DFT results

Task: estimate the r2SCAN+rVV10//rev-vdW-DF2 result for the reaction Ti(N(CH3)2)2Cl2* + SiCl3* → Ti(N(CH3)2)2Cl* + SiCl4* on Si-terminated C54-TiSi2(111) (remark: the same calculation in rev-vdW-DF2 missed its lab check; further bonds break past the saddle).
Answer: activation barrier from the separately adsorbed reactants 1.71 eV

Q: What does DD-PBE0 on HSE06 geometries give for substitutional Co (Co(Si)) in diamond cubic Si (charge -2, spin 3/2, about Td symmetry, nucleus: Si with 4 Si at 2.36 Å, 5.44 Å from the atom with the most spin, mean of 6 alike) (remark: sensitive to the k-mesh)?
A: The net spin on the atom (in its Voronoi cell) is 0.001 electrons.

Q: What does HSE06 give for near-interface N_O with added H in a-SiO₂/a-InGaZnO₄ (model 2) (depth in a-InGaZnO₄ = 1.5 Å, relative to interface 1) (remark: one site in one model; the passivant doesn't stay bonded at the defect; its depth differs with its charge; this method missed its lab check)?
A: The isotropic N-14 hyperfine coupling of the atom with the most spin (charge state +3) is 35.2 MHz.

Task: estimate the optB88-vdW//rev-vdW-DF2 result for HF* → F* + H* on C-precovered Mo(110) (11.6 C/nm²) (cell cross-section 1.12 nm^2) (remark: the same calculation in rev-vdW-DF2 missed its lab check on clean surfaces' barriers; the layer has a lower arrangement that the search missed; the surface itself rearranges; counts from the reactant's rearranged layer; the search may have missed a lower arrangement of the layer; may include a further rebuilding of the surface).
Answer: energy of the transition state less that on the clean surface, both relative to the gas 0.11 eV

Q: What does a collision-limit estimate on PBE0-D3(BJ) give for the gas-phase reaction Zn(iPrCp)2 → Zn(iPrCp) + iPrCp (remark: not checked against measurements)?
A: The log10 of an upper bound on the high-pressure rate constant in s⁻¹ (200 °C) is -5.3, the log10 of an upper bound on the high-pressure rate constant in s⁻¹ (300 °C) is -0.6 and the log10 of an upper bound on the high-pressure rate constant in s⁻¹ (400 °C) is 2.8.

Q: What does PBEsol on r2SCAN+rVV10 geometries give for Gd dopant on the Hf site at the 180° (110) domain wall in orthorhombic Pca2_1 Hf₀.₅Zr₀.₅O₂ (with the tetragonal pattern reversed and the polar layers in register, cations ordered in planes that alternate along c, charge -1, defect at (0.5, 0.5, 0) of the non-polar parent's cell, one defect per 74 Å² of wall, wall moving with oxygen crossing the cation plane) (remark: not checked against measurements; depends on the cell's width; uncorrected for its images' field, which can attract the wall)?
A: The barrier for the wall to step through the defect (easier direction) is 0.182 eV, the barrier for the wall to step through the defect (harder direction) is 0.400 eV, the highest overall climb for the wall to pass the defect (easier direction) is 0.406 eV and the highest overall climb for the wall to pass the defect (harder direction) is 0.444 eV.

Task: estimate the RPBE result for SiH₂ on Ru(0001) with one hcp-hollow O per four surface Ru atoms in a (2×2) arrangement (non-dissociative adsorption, θ = 0.99 nm⁻²) (remark: not checked against measurements; a bond of the surface opens).
Answer: adsorption energy (negative if bound) -3.71 eV

Q: What does r2SCAN+rVV10 give for a full inhibitor layer of (dimethylamino)trimethylsilane (bound by SiMe3(NMe2) + H* → SiC3H9* + C2H7N) on hydroxylated monoclinic ZrO2(-111), with 4.5 bridging OH per nm² (1.33 nm² cell, 3.0 molecules per nm²)?
A: The highest occupied level of the slab (relative to vacuum) is -6.20 eV and the lowest unoccupied level of the slab (relative to vacuum) is -1.92 eV.

Q: What does RPBE//rev-vdW-DF2 give for the reaction SiH2N(C(CH3)(NCH(CH3)2))(CH(CH3)2)* → iPr-amd* + SiH2* on Co(0001) (iPr-amd: N,N'-diisopropylacetamidinate) (remark: not checked against measurements)?
A: The reaction energy (each species adsorbed separately) is 0.02 eV.

Task: estimate the r2SCAN+rVV10 result for the reaction Si-O + H2 → Si-H + H-O of one molecule with one Si-O bond in amorphous-phase HfSiO₄ (attack at the Si of one SiO4 unit, 1.61 Å bond taken as typical, leaving O shared by 2 Si with a bridging angle of 136°) (remark: this method missed its lab check on reaction energies; a learned potential made the glass; other bonds change too; the search is unsure in glasses with a metal; the attacked bond doesn't fully break).
Answer: reaction energy (from the free gas and the empty glass, negative if favourable) 1.80 eV

Q: What does ωB97M-V//ωB97X-D3(BJ) give for gaseous SiMe3(NHMe) (name: trimethyl(methylamino)silane) (remark: not checked against measurements)?
A: The vertical ionization energy is 8.55 eV and the adiabatic ionization energy is 8.02 eV.

Q: What does LAK give for K (space group Cmcm) (r2SCAN structure, axes a < b < c) (remark: in the main functional it relaxed into a higher symmetry)?
A: The product ρλ of resistivity and mean free path (constant mean free path, along a) is 22.9 ×10⁻¹⁶ Ω m², the product ρλ of resistivity and mean free path (constant mean free path, along b) is 23.0 ×10⁻¹⁶ Ω m², the product ρλ of resistivity and mean free path (constant mean free path, along c) is 23.1 ×10⁻¹⁶ Ω m² and the product ρλ of resistivity and mean free path (constant mean free path, from the conductivity's mean over directions) is 23.0 ×10⁻¹⁶ Ω m².